DFT results

Fe4VY (space group F-43m, cubic)
functional: r2SCAN meta-GGA
imaginary part of the dielectric constant due to interband transitions at 0.5 eV: 32
imaginary part of the dielectric constant due to interband transitions at 0.75 eV: 38
imaginary part of the dielectric constant due to interband transitions at 1 eV: 52
imaginary part of the dielectric constant due to interband transitions at 1.25 eV: 40
imaginary part of the dielectric constant due to interband transitions at 1.5 eV: 37
imaginary part of the dielectric constant due to interband transitions at 2 eV: 26

Sn2AgMg8 (space group C2/m, monoclinic)
functional: r2SCAN meta-GGA
imaginary part of the dielectric constant due to interband transitions at 0.5 eV: 63
imaginary part of the dielectric constant due to interband transitions at 0.75 eV: 47
imaginary part of the dielectric constant due to interband transitions at 1 eV: 48
imaginary part of the dielectric constant due to interband transitions at 1.25 eV: 47
imaginary part of the dielectric constant due to interband transitions at 1.5 eV: 41
imaginary part of the dielectric constant due to interband transitions at 2 eV: 32

Zn2Ag9Ba3 (space group Immm, orthorhombic)
functional: r2SCAN meta-GGA
imaginary part of the dielectric constant due to interband transitions at 0.5 eV: 77
imaginary part of the dielectric constant due to interband transitions at 0.75 eV: 42
imaginary part of the dielectric constant due to interband transitions at 1 eV: 33
imaginary part of the dielectric constant due to interband transitions at 1.25 eV: 27
imaginary part of the dielectric constant due to interband transitions at 1.5 eV: 18
imaginary part of the dielectric constant due to interband transitions at 2 eV: 11

D022 titanium trialuminide
functional: r2SCAN meta-GGA
imaginary part of the dielectric constant due to interband transitions at 0.5 eV: 20
imaginary part of the dielectric constant due to interband transitions at 0.75 eV: 22
imaginary part of the dielectric constant due to interband transitions at 1 eV: 13
imaginary part of the dielectric constant due to interband transitions at 1.25 eV: 13
imaginary part of the dielectric constant due to interband transitions at 1.5 eV: 19
imaginary part of the dielectric constant due to interband transitions at 2 eV: 22

RuBaGe3 (space group I4mm, tetragonal)
functional: r2SCAN meta-GGA
imaginary part of the dielectric constant due to interband transitions at 0.5 eV: 55
imaginary part of the dielectric constant due to interband transitions at 0.75 eV: 45
imaginary part of the dielectric constant due to interband transitions at 1 eV: 40
imaginary part of the dielectric constant due to interband transitions at 1.25 eV: 35
imaginary part of the dielectric constant due to interband transitions at 1.5 eV: 34
imaginary part of the dielectric constant due to interband transitions at 2 eV: 14

NiTaB (space group Pnma, orthorhombic)
functional: r2SCAN meta-GGA
imaginary part of the dielectric constant due to interband transitions at 0.5 eV: 29
imaginary part of the dielectric constant due to interband transitions at 0.75 eV: 40
imaginary part of the dielectric constant due to interband transitions at 1 eV: 42
imaginary part of the dielectric constant due to interband transitions at 1.25 eV: 43
imaginary part of the dielectric constant due to interband transitions at 1.5 eV: 37
imaginary part of the dielectric constant due to interband transitions at 2 eV: 25

MoTaTi (space group P3m1, trigonal)
functional: r2SCAN meta-GGA
imaginary part of the dielectric constant due to interband transitions at 0.5 eV: 102
imaginary part of the dielectric constant due to interband transitions at 0.75 eV: 77
imaginary part of the dielectric constant due to interband transitions at 1 eV: 48
imaginary part of the dielectric constant due to interband transitions at 1.25 eV: 37
imaginary part of the dielectric constant due to interband transitions at 1.5 eV: 30
imaginary part of the dielectric constant due to interband transitions at 2 eV: 21

Zn5LaCa4 (space group P4/mmm, tetragonal)
functional: r2SCAN meta-GGA
imaginary part of the dielectric constant due to interband transitions at 3 eV: 5.5
imaginary part of the dielectric constant due to interband transitions at 5 eV: 4.0

ZrY2As3 (space group I4/mmm, tetragonal)
functional: r2SCAN meta-GGA
imaginary part of the dielectric constant due to interband transitions at 0.5 eV: 5.7
imaginary part of the dielectric constant due to interband transitions at 0.75 eV: 3.8
imaginary part of the dielectric constant due to interband transitions at 1 eV: 5.6
imaginary part of the dielectric constant due to interband transitions at 1.25 eV: 7.3
imaginary part of the dielectric constant due to interband transitions at 1.5 eV: 7.9
imaginary part of the dielectric constant due to interband transitions at 2 eV: 8.1

CuPd4Sc5 (space group P4/mmm, tetragonal)
functional: r2SCAN meta-GGA
imaginary part of the dielectric constant due to interband transitions at 0.5 eV: 28
imaginary part of the dielectric constant due to interband transitions at 0.75 eV: 15
imaginary part of the dielectric constant due to interband transitions at 1 eV: 19
imaginary part of the dielectric constant due to interband transitions at 1.25 eV: 11
imaginary part of the dielectric constant due to interband transitions at 1.5 eV: 6.9
imaginary part of the dielectric constant due to interband transitions at 2 eV: 4.9

Pt2VAl (space group P4/mmm)
functional: r2SCAN meta-GGA
imaginary part of the dielectric constant due to interband transitions at 0.5 eV: 30
imaginary part of the dielectric constant due to interband transitions at 0.75 eV: 33
imaginary part of the dielectric constant due to interband transitions at 1 eV: 36
imaginary part of the dielectric constant due to interband transitions at 1.25 eV: 29
imaginary part of the dielectric constant due to interband transitions at 1.5 eV: 25
imaginary part of the dielectric constant due to interband transitions at 2 eV: 25

Sn2InMg (space group Cmcm, orthorhombic)
functional: r2SCAN meta-GGA
imaginary part of the dielectric constant due to interband transitions at 0.5 eV: 106
imaginary part of the dielectric constant due to interband transitions at 0.75 eV: 69
imaginary part of the dielectric constant due to interband transitions at 1 eV: 62
imaginary part of the dielectric constant due to interband transitions at 1.25 eV: 44
imaginary part of the dielectric constant due to interband transitions at 1.5 eV: 45
imaginary part of the dielectric constant due to interband transitions at 2 eV: 31

AgPtYLa (space group F-43m, cubic)
functional: r2SCAN meta-GGA
imaginary part of the dielectric constant due to interband transitions at 0.5 eV: 95
imaginary part of the dielectric constant due to interband transitions at 0.75 eV: 40
imaginary part of the dielectric constant due to interband transitions at 1 eV: 18
imaginary part of the dielectric constant due to interband transitions at 1.25 eV: 12
imaginary part of the dielectric constant due to interband transitions at 1.5 eV: 9.1
imaginary part of the dielectric constant due to interband transitions at 2 eV: 7.1

Sn2GaLa2 (space group C2/m, monoclinic)
functional: r2SCAN meta-GGA
imaginary part of the dielectric constant due to interband transitions at 3 eV: 16
imaginary part of the dielectric constant due to interband transitions at 5 eV: 8.5

Hf2Ni3Ag (space group P4mm)
functional: r2SCAN meta-GGA
imaginary part of the dielectric constant due to interband transitions at 3 eV: 21
imaginary part of the dielectric constant due to interband transitions at 5 eV: 9.4

GaMo3Ti4 (space group Pmmm, orthorhombic)
functional: r2SCAN meta-GGA
imaginary part of the dielectric constant due to interband transitions at 0.5 eV: 98
imaginary part of the dielectric constant due to interband transitions at 0.75 eV: 71
imaginary part of the dielectric constant due to interband transitions at 1 eV: 47
imaginary part of the dielectric constant due to interband transitions at 1.25 eV: 32
imaginary part of the dielectric constant due to interband transitions at 1.5 eV: 26
imaginary part of the dielectric constant due to interband transitions at 2 eV: 28

Pd7ScSb2 (space group I4/mmm, tetragonal)
functional: r2SCAN meta-GGA
imaginary part of the dielectric constant due to interband transitions at 3 eV: 12
imaginary part of the dielectric constant due to interband transitions at 5 eV: 6.8

CoYLa2Sr (space group P4/mmm, tetragonal)
functional: r2SCAN meta-GGA
imaginary part of the dielectric constant due to interband transitions at 0.5 eV: 62
imaginary part of the dielectric constant due to interband transitions at 0.75 eV: 42
imaginary part of the dielectric constant due to interband transitions at 1 eV: 34
imaginary part of the dielectric constant due to interband transitions at 1.25 eV: 25
imaginary part of the dielectric constant due to interband transitions at 1.5 eV: 18
imaginary part of the dielectric constant due to interband transitions at 2 eV: 17

V2Hf (space group I4/mmm, tetragonal)
functional: r2SCAN meta-GGA
imaginary part of the dielectric constant due to interband transitions at 0.5 eV: 50
imaginary part of the dielectric constant due to interband transitions at 0.75 eV: 39
imaginary part of the dielectric constant due to interband transitions at 1 eV: 32
imaginary part of the dielectric constant due to interband transitions at 1.25 eV: 25
imaginary part of the dielectric constant due to interband transitions at 1.5 eV: 20
imaginary part of the dielectric constant due to interband transitions at 2 eV: 20

Rh6VSb (space group P4/mmm, tetragonal)
functional: r2SCAN meta-GGA
imaginary part of the dielectric constant due to interband transitions at 0.5 eV: 43
imaginary part of the dielectric constant due to interband transitions at 0.75 eV: 42
imaginary part of the dielectric constant due to interband transitions at 1 eV: 64
imaginary part of the dielectric constant due to interband transitions at 1.25 eV: 64
imaginary part of the dielectric constant due to interband transitions at 1.5 eV: 68
imaginary part of the dielectric constant due to interband transitions at 2 eV: 50

Er4Ni2InGe4 (space group C2/m)
functional: r2SCAN meta-GGA
imaginary part of the dielectric constant due to interband transitions at 3 eV: 15
imaginary part of the dielectric constant due to interband transitions at 5 eV: 9.4

Au3MgBa2Sb4 (space group P-4m2, tetragonal)
functional: r2SCAN+rVV10
imaginary part of the dielectric constant due to interband transitions at 3 eV: 16
imaginary part of the dielectric constant due to interband transitions at 5 eV: 6.8

SnAu5Mg6 (space group Immm, orthorhombic)
functional: r2SCAN meta-GGA
imaginary part of the dielectric constant due to interband transitions at 0.5 eV: 160
imaginary part of the dielectric constant due to interband transitions at 0.75 eV: 85
imaginary part of the dielectric constant due to interband transitions at 1 eV: 62
imaginary part of the dielectric constant due to interband transitions at 1.25 eV: 40
imaginary part of the dielectric constant due to interband transitions at 1.5 eV: 28
imaginary part of the dielectric constant due to interband transitions at 2 eV: 11

AlCuRhZr (space group F-43m, cubic)
functional: r2SCAN meta-GGA
imaginary part of the dielectric constant due to interband transitions at 0.5 eV: 29
imaginary part of the dielectric constant due to interband transitions at 0.75 eV: 7.3
imaginary part of the dielectric constant due to interband transitions at 1 eV: 26
imaginary part of the dielectric constant due to interband transitions at 1.25 eV: 36
imaginary part of the dielectric constant due to interband transitions at 1.5 eV: 17
imaginary part of the dielectric constant due to interband transitions at 2 eV: 10

ZrTiFe4 (space group F-43m)
functional: r2SCAN meta-GGA
imaginary part of the dielectric constant due to interband transitions at 0.5 eV: 25
imaginary part of the dielectric constant due to interband transitions at 0.75 eV: 30
imaginary part of the dielectric constant due to interband transitions at 1 eV: 46
imaginary part of the dielectric constant due to interband transitions at 1.25 eV: 39
imaginary part of the dielectric constant due to interband transitions at 1.5 eV: 35
imaginary part of the dielectric constant due to interband transitions at 2 eV: 28

GaCuIrMn (space group F-43m, cubic)
functional: r2SCAN meta-GGA
imaginary part of the dielectric constant due to interband transitions at 3 eV: 12
imaginary part of the dielectric constant due to interband transitions at 5 eV: 7.2

Pd5ZnIn2 (space group Pbam)
functional: r2SCAN meta-GGA
imaginary part of the dielectric constant due to interband transitions at 3 eV: 9.0
imaginary part of the dielectric constant due to interband transitions at 5 eV: 5.7

Sc2Rh3Si (space group P63/mmc)
functional: r2SCAN meta-GGA
imaginary part of the dielectric constant due to interband transitions at 0.5 eV: 68
imaginary part of the dielectric constant due to interband transitions at 0.75 eV: 50
imaginary part of the dielectric constant due to interband transitions at 1 eV: 35
imaginary part of the dielectric constant due to interband transitions at 1.25 eV: 31
imaginary part of the dielectric constant due to interband transitions at 1.5 eV: 32
imaginary part of the dielectric constant due to interband transitions at 2 eV: 27

HfZrCSe (space group P63mc)
functional: r2SCAN meta-GGA
imaginary part of the dielectric constant due to interband transitions at 0.5 eV: 40
imaginary part of the dielectric constant due to interband transitions at 0.75 eV: 32
imaginary part of the dielectric constant due to interband transitions at 1 eV: 32
imaginary part of the dielectric constant due to interband transitions at 1.25 eV: 28
imaginary part of the dielectric constant due to interband transitions at 1.5 eV: 23
imaginary part of the dielectric constant due to interband transitions at 2 eV: 11

CuZnSe2 (space group Cm)
functional: r2SCAN meta-GGA
imaginary part of the dielectric constant due to interband transitions at 3 eV: 0.81
imaginary part of the dielectric constant due to interband transitions at 5 eV: 4.6

GaZn14Ag (space group Amm2, orthorhombic)
functional: r2SCAN meta-GGA
imaginary part of the dielectric constant due to interband transitions at 0.5 eV: 62
imaginary part of the dielectric constant due to interband transitions at 0.75 eV: 20
imaginary part of the dielectric constant due to interband transitions at 1 eV: 12
imaginary part of the dielectric constant due to interband transitions at 1.25 eV: 21
imaginary part of the dielectric constant due to interband transitions at 1.5 eV: 57
imaginary part of the dielectric constant due to interband transitions at 2 eV: 46

HfYK2S4 (space group P2/m, monoclinic)
functional: r2SCAN meta-GGA
imaginary part of the dielectric constant due to interband transitions at 3 eV: 1.1
imaginary part of the dielectric constant due to interband transitions at 5 eV: 3.1